At the r²SCAN level, AlRhO$_3$ (R3m) shows a crystal density of 6.01 g/cm^3, a ΔE vs. competing phases of 18 meV per atom and a cohesive energy of the solid of 5.61 eV/atom.
At the r²SCAN level, CsMgH$_3$ (P6$_3$/mmc) shows a crystal density of 2.89 g/cm^3, a ΔE vs. competing phases of 0 meV per atom and a cohesive energy of the solid of 2.21 eV/atom.
According to r2SCAN+U, Mg$_4$VO$_5$ (I4/mmm) has a crystal density of 3.99 g/cm^3 and a ΔE vs. competing phases of 9 meV per atom.
According to r²SCAN, ordered Cd$_{0.5}$Zn$_{0.5}$SiAs$_2$ (I$\bar{4}$) has a crystal density of 4.88 g/cm^3, a ΔE vs. competing phases of 12 meV per atom and a cohesive energy of the solid of 3.15 eV/atom.
At the r2SCAN+D4 level, CuGaCl$_4$ (P$\bar{4}$2c) shows a crystal density of 3.18 g/cm^3 and a ΔE vs. competing phases of -33 meV per atom.
According to r²SCAN, ScCoB2 (Pnma) has a crystal density of 5.20 g/cm^3, a ΔE vs. competing phases of 28 meV per atom, a cohesive energy of the solid of 5.95 eV/atom and a DOS at E$_F$ of 0.21 per eV per atom.
According to optB86b-vdW, NbWO$_2$Cl$_4$ (Cm) has a crystal density of 4.77 g/cm^3, a ΔE vs. competing phases of -28 meV per atom and a DOS at E$_F$ of 0.18 per eV per atom.
At the r²SCAN level, ordered In$_{0.25}$Ga$_{0.75}$Sb (P$\bar{4}$3m) shows a crystal density of 5.54 g/cm^3, a ΔE vs. competing phases of 15 meV per atom and a cohesive energy of the solid of 2.86 eV/atom.